According to GGA-PBEsol, lanthanum cobalt oxyphosphide (P4/nmm) has a Drude plasma energy ħω_p in the majority-spin channel of 2.7 eV, a majority-spin density of states at the Fermi level of 0.18 per eV per atom, an electron-phonon coupling strength in the majority-spin channel of 0.39, a λ_tr (majority spin) of 0.46, a plasma frequency of the minority-spin carriers of 1.8 eV and an electron-phonon coupling strength in the minority spin channel of 0.16. According to r²SCAN, BiCuMo2O8 (P1) has a refractive index for light polarized at θ = 30° from z and φ = −89° from x of 2.375, a refractive index for light polarized at θ = 78° from z and φ = 24° from x of 2.786 and a refractive index for light polarized at θ = 64° from z and φ = 121° from x of 2.958. At the r²SCAN level, PdZrF6 (R-3) (temp. 300 K) shows a phonon frequency below which 50% of the heat is carried for a grain size of 100 nm of 52 1/cm and a phonon frequency below which 90% of the heat is carried for a grain size of 100 nm of 126 1/cm. At the HSE06 with spin–orbit coupling level, NaSrAs (P-62m) shows a σ/τ at zero doping and T = 900 K of 0.00026 ×10¹⁸ per Ω m s. According to r2SCAN+U and HSE06, NiTi(PO4)2 (P2_1/m) has a low-frequency dielectric constant of 9.0. At the r²SCAN level, AlSiCN (P3m1) (at 600 K) shows a 50% thermal conductivity accumulation frequency of 179 1/cm and a 90% thermal conductivity accumulation frequency of 387 1/cm. At the r2SCAN+U level, GaMoO4 (I4_1md) shows a mean onsite force constant of the gallium atoms of 259 N/m, a mean onsite force constant of the molybdenum atoms of 510 N/m and a mean onsite force constant of the oxygen atoms of 241 N/m. According to r2SCAN with spin–orbit coupling, holes in AgCuIn2S4 (I-4) (remark: The undoped crystal's own electrons and holes change the coefficient by 10 μV/K or more up to 10¹⁹ per cm³ at 600 K and up to 10¹⁹ at 900 K, and the second set's often at heavier doping and lower temperature too. Those values, of which some even have their sign reversed, hang on the gap, and on giving electrons and holes the same relaxation time. r2SCAN usually makes a gap too narrow. HSE06 gives these bands a gap of 1.26 eV) has a S at carrier concentration 1e+18 cm⁻³ and T = 900 K of -176 μV/K, a S at carrier concentration 1e+19 cm⁻³ and T = 900 K of 126 μV/K, a S at carrier concentration 1e+20 cm⁻³ and T = 900 K of 361 μV/K and a S at carrier concentration 1e+21 cm⁻³ and T = 900 K of 185 μV/K.